DFT results

According to HISS, the (100) surface of Sc2RuZn4 (P4/nmm) (6.7 Å film) has a calculated VBM–CBM gap of 0.00 eV.